Simulation summary

| Crystal | Space group | Method | net magnetization [μB per atom] |
|---|---|---|---|
| orthorhombic Li$_2$MgTiO$_4$ | Aem2, no. 39 | r²SCAN | 0.0 |